sodium diselenide (Cmce); MN12-SX; calculated E$_g$^dir 2.214 eV
ClHfS$_2$Tl (P2$_1$/m), +1.5% strain applied along the [010] axis; r2SCAN meta-GGA; calculated E$_g$^dir 1.767 eV